DFT results

Calculations on a v_O[0] center (site 5 of 10) in InAlMg₂P₂O₁₀ in P2₁ (32-site supercell) with PBEsol yield a maximum host-atom displacement of 0.265 Å.

Calculations on a Pᵢ[0] center in Mo₂WTaP₄ in Cm (24-site supercell) with PBE yield a maximum host-atom displacement of 0.335 Å.

Calculations on an Inᵢ[0] center in ScInN₂ in P3m1 (-1% biaxial strain in the (0001) plane, 36-atom supercell) with PBEsol yield a maximum host-atom displacement of 1.080 Å.

Calculations on a Snᵢ[0] center in SnSSe in Imma (24-site supercell) with r2SCAN yield a maximum host-atom displacement of 0.129 Å.